{"formula": "CdHgC2N4", "sg": "R-3m", "case": "(1,1) superlattice", "xc": "DFT (PBEsol)", "mean electron effective mass [m_e]": 0.64}
{"formula": "tetragonal germanium monophosphide", "xc": "DFT (PBEsol)", "formation energy [eV/atom]": -0.03, "measured": "GeP (C2/m): formation enthalpy -21 kJ/mol (298.15 K)"}
{"formula": "strontium metasilicate", "sg": "Pm-3m", "xc": "DFT-LDA", "median energy of the optical transitions [eV]": 11.76}
{"formula": "K2CAs2", "sg": "C2/m", "xc": "DFT (PBEsol)", "volume [Å³/atom]": 30.4}